amorphous Si3N4 (NH2: 4.3 nm⁻², NH: 4.3 nm⁻²), surface Si atom (bonded to 4 N; 3.6 Å below the adsorbate-free surface's top heavy atom) beside intact adsorbed BuNH2, coverage 0.86 per nm²; r2SCAN+rVV10 (remark: one small patch, and a learned potential made the glass; the surface is metastable, as it has a lower form; a bond of the surface opens); shortest bond length Si-N 1.73 Å; longest bond length Si-N 1.77 Å